Compound; System; Theory; Remark; net number of Ir atoms deposited per unit area per cycle at 300 °C [atoms/nm²]
plasma-free ALD of iridium on (211)-oriented iridium using cyclopentadienyliridium dicarbonyl and then O₂; doses: 10 Pa for 2 s then 100 Pa for 10 s, with 5 s purges; a mean-field microkinetic model on rev-vdW-DF2 (worse than guessing on published processes); "this model missed its lab check; every site acts as a step edge in the model; the precursor already loosens a ligand as it lands; the model has no sink for the precursor's carbon, so any that stays limits growth; no growth of Ir, with solid IrO2 favoured; that may be false, as this functional puts deposition too far uphill; not yet steady"; -0.019